Simulation summary

BAl2InN3P (Amm2) by AM05 => E_mix (ref. BAl3N3P and BIn3N3P, both Amm2) -13.25 meV/atom
BAlIn2N3P (Amm2) by PBEsol+D3(BJ) (remark: doubtful: it includes the strain energy of another functional's geometry) => E_mix (ref. BAl3N3P and BIn3N3P, both Amm2) 46.19 meV/atom